- amorphous 5:1:3 indium-gallium-zinc oxide, O atom (bonded to 3 In and 1 Zn; 3.40 Å from the defect) at an O vacancy holding one H (charge -1; as H on metal; the missing O was bonded to 1 Ga and 2 Zn; nearest metals In at 1.6 Å, In at 1.8 Å, Zn at 1.9 Å, Zn at 3.5 Å and In at 3.6 Å): LAK on r²SCAN geometries (remark: such values missed their lab check; a learned potential made the glass; it may ionize in a larger cell; metals trap two of the electrons, and in HSE06 such forms are almost never as stable as charge +1) NQCC C_Q for ¹⁷O 1.71 MHz
- splitting of CH3NH2* into co-products CH3* and NH2* on the (111) face of molybdenum: rev-vdW-DF2 d_TS(C-N), breaking bond 1.92 Å, imaginary frequency of the transition state (magnitude, rigid slab) 636 cm^-1, q_ads(TS), net Bader charge -0.25 e, E_ZPE(TS) − E_ZPE(IS) -0.16 eV
- single Mo adatom on Cu(100) with Pt in a quarter of its top layer: r²SCAN+rVV10 (remark: not checked against measurements; functionals disagree on its spin; the added element's arrangement is assumed) ΔE_hop, easy direction 0.519 eV, energy barrier for the exchange mechanism with a surface atom 0.785 eV
- zinc-blende SiGe (F-43m), C on Si's site next to interstitial H, an ordered alloy, charge 0, spin 1/2, about C3v symmetry, nucleus: Si with 4 Ge at 2.39 to 2.40 Å, 5.81 Å from the atom with the most spin, mean of 3 alike: PBEsol on HSE06 geometries site spin magnetisation (Voronoi-cell integration) 0.025 electrons
- an isolated pair of neutral O and Mo atoms, lowest electronic state found, relative to the separate atoms: scalar-relativistic ωB97M-V (remark: not checked against measurements) potential energy of interaction with the atoms 1 Å apart 34.11 eV, potential energy of interaction with the atoms 1.1 Å apart 16.95 eV, potential energy of interaction with the atoms 1.2 Å apart 6.777 eV, potential energy of interaction with the atoms 1.3 Å apart 0.749 eV, potential energy of interaction with the atoms 1.4 Å apart -2.680 eV, potential energy of interaction with the atoms 1.5 Å apart -4.307 eV
- amorphous Al2O3 surface at a coverage of 7.2 F atoms per nm², surface Al atom (bonded to F and 4 O, and to O of the adsorbate; 1.7 Å below the adsorbate-free surface's top heavy atom) beside intact adsorbed H2O, adsorbed at an areal density of 0.90/nm²: HSE06 ΔSCF on r²SCAN+rVV10 geometries (remark: its lab check passed, but had no case like this; one small patch, and a learned potential made the glass; the surface is metastable, as it has a lower form; its calibration, in a metal, may not carry over; a bond of the surface opens) Al 2p3/2 binding energy (referenced to the vacuum level of the adsorbate-free surface, calibrated to one measured line) 81.93 eV
- amorphous InGaZnO4 generated with a cooling rate of 270 K/ps, In atom (bonded to 6 O at 2.05 to 2.28 Å), melt-quench model no. 4, without defects: HSE06 on r²SCAN geometries (remark: such values missed their lab check, which had only other elements; a learned potential made the glass) ¹¹⁵In NQCC (C_Q) -259 MHz
- RuAl (Pm-3m), Ta on Al's site: LAK + defect scattering theory (remark: not checked against measurements) residual resistivity increase per at.% of defects, dilute limit 3.83 μΩ cm per at.%
- HfZrO4 (#7), aluminum–vacancy complex (AlHf–VO), polar orthorhombic phase, Hf and Zr in alternate (001) planes, charge +2, spin 1/2, on the O site with 2 Hf and 2 Zr at a mean 2.19 Å, about C1 symmetry, nucleus: Hf with 7 O at 2.05 to 2.29 Å, 3.75 Å from the atom with the most spin: HSE06 (remark: the isotropic part lacks core polarization) ¹⁷⁷Hf A-tensor eigenvalue of smallest magnitude -5.36 MHz, ¹⁷⁷Hf principal hyperfine coupling constant (middle by magnitude) -6.09 MHz, largest-magnitude principal value of the ¹⁷⁷Hf hyperfine tensor -6.16 MHz
- a single Mg adatom on bare MgO(100): r²SCAN+rVV10 (remark: this method missed its lab check on barriers) ΔE_hop, easy direction 0.305 eV
- pre-fluorinated monoclinic ZrO2(-111) (rearranged, F-bearing) that has lost 0.8 O/nm² and gained 2 F in place of each lost atom, surface area of 1.33 nm² per cell: r²SCAN+rVV10 (remark: a rebuilt layer, which a real surface needn't reach; from a provisional projection) arithmetic mean of the F-Zr ICOHP over added F atoms bonded to 2 Zr -3.72 eV, mean F-Zr bond order (ICOBI) for added F bonded to 2 Zr 0.41
- RbGa7 (#166), geometry optimized at the r²SCAN level: HSE06 Sharvin conductance per unit area through the (0001) plane 0.0526 ×10¹⁵ S/m², Sharvin conductance per unit area through the (10-10) plane 0.181 ×10¹⁵ S/m², Sharvin conductance per unit area through the (11-20) plane 0.183 ×10¹⁵ S/m², Sharvin conductance per unit area through the (10-11) plane 0.177 ×10¹⁵ S/m²
- organosilicate glass (SiCOH) with two methyl groups to three Si (modelled as Si27C18O45H54), reaction Si-O + HF → Si-F + H-O of one molecule with one Si-O bond, at one 1.63 Å bond picked as typical, with the attacked Si bonded to 3 O and 1 C, and the leaving O to 2 Si at an angle of 145° to the bond: r²SCAN+rVV10 (remark: barely checked against measurements; the glass is a bond-switching model; probably about 0.2 eV too low, to judge by coupled cluster on molecules) E_TS (vs. free gas + empty glass) 0.91 eV, barrier to reaction from the molecule's energetically most favourable state beside the bond 1.32 eV
- an isolated pair of neutral Kr and W atoms, lowest electronic state found, relative to the separate atoms: scalar-relativistic ωB97M-V (remark: not checked against measurements) potential energy of interaction with the atoms 0.35 Å apart 9071.4 eV, potential energy of interaction with the atoms 0.4 Å apart 6210.7 eV, potential energy of interaction with the atoms 0.45 Å apart 4384.3 eV, potential energy of interaction with the atoms 0.5 Å apart 3138.7 eV, potential energy of interaction with the atoms 0.6 Å apart 1643.7 eV, potential energy of interaction with the atoms 0.7 Å apart 926.0 eV
- gaseous RuO2(OH)2: ωB97X-D3(BJ) electric dipole moment 2.16 D
- AlSb (F-43m), N on Sb's site, neutral: r²SCAN + T-matrix (remark: not checked against measurements) phonon-scattering resonance frequency f_res 3.2 THz
- extra C atom at an interstitial site inside free-standing monolayer InSe: r²SCAN+rVV10 with spin–orbit coupling (remark: the same atoms are lower as another defect; such values missed their lab check) E(+/0) - E_VBM 0.58 eV, donor ionization energy (+/0) 1.47 eV, (+1/0) transition level referenced to vacuum -5.66 eV, acceptor ionization energy (0/−) 1.44 eV, E_CBM - E(0/−) 0.61 eV, (0/-1) transition level referenced to vacuum -4.80 eV
- CaIrIn4 (#51), r2SCAN-relaxed structure, b < c < a: HSE06 + Boltzmann transport with a constant mean free path (remark: the same calculation in r2SCAN missed its lab check) ordinary R_H (B ∥ a, B → 0, 295 K) 7.73 ×10⁻¹⁰ m³/C, ordinary low-field Hall coefficient R_H for B ∥ b at 295 K (negative for electrons) 2.07 ×10⁻¹⁰ m³/C, low-field ordinary Hall coefficient R_H at 295 K for B ∥ c 10.2 ×10⁻¹⁰ m³/C, direction-averaged ordinary low-field Hall coefficient R_H at 295 K (negative for electrons) 6.67 ×10⁻¹⁰ m³/C
- NiSi2 (Fm-3m), interstitial B: PBEsol (remark: not checked against measurements; the real crystal may never be dilute in its defects) formation energy relative to the most stable B site in the extreme Ni-rich limit, where a native defect has zero formation energy 2.01 eV, formation energy relative to the most stable B site in the extreme Si-rich limit, where a native defect has zero formation energy 2.60 eV, ΔE_f relative to the most stable B site (midpoint chemical potentials) 1.89 eV
- InAs, lithium interstitial (Li_i): DD-RSH-CAM (remark: a lower state may be missing; this method missed its lab check) most positive thermodynamically stable charge state 1 e, lowest stable charge state 0.00 e
- Ru(CH2CHCHCH2)(PhEt) adsorbed on Ru(0001), PhEt: ethylbenzene: detailed balance with unit sticking on r²SCAN+rVV10//rev-vdW-DF2 (remark: the same calculation in rev-vdW-DF2 missed its lab check on binding energies) log10(k_des/s⁻¹) at 200 °C -23.7, log10(k_des/s⁻¹) at 300 °C -16.3, log10(k_des/s⁻¹) at 400 °C -11.2
- CO on the clean bixbyite Y2O3(111) surface, 0.52 intact molecules per nm²: rev-vdW-DF2//r²SCAN+rVV10 adsorption energy E_ads (negative = exothermic) -0.45 eV
- B-Ta2O5, lead atom occupying a tantalum lattice site (PbTa): HSE06 (remark: spin-orbit coupling matters here, and is left out; the carriers may be the host's own; a charge may not be stable; the host's gap is unsure; not checked against measurements) E(+/0) - E_VBM 0.68 eV, donor ionization energy (+/0) 4.08 eV
- gaseous RuH2(C6H6): ωB97X-D3(BJ) electric dipole moment 3.16 D